DFT results

freestanding HfO2 membrane with (-111) faces and 5 cation layers, derived from the monoclinic P21/c polymorph, each surface carrying 3 added HCl per 44 Å² by one-shot HSE06 on r2SCAN+rVV10 orbitals and geometries (remark: not checked against measurements; sensitive to the arrangement of H; the k-mesh can miss a band edge) → mean ionization potential (IP) of the top and bottom surfaces 8.74 eV, electron affinity χ (two-surface average) 3.67 eV, computed electronic band gap (counting any surface states) 5.08 eV
unsupported 6-cation-layer ZrO2 (110) slab cleaved from the tetragonal P42/nmc phase, hkl for a 3.6 × 3.6 × 5.2 Å cell, ε_biax = -1.5%, bare by one-shot HSE06 on r2SCAN+rVV10 orbitals and geometries (remark: not checked against measurements; it may have no barrier to the lower form; only metastable; the k-mesh can miss a band edge) → mean ionization potential (IP) of the top and bottom surfaces 8.41 eV, electron affinity χ (two-surface average) 3.40 eV, computed electronic band gap (counting any surface states) 5.00 eV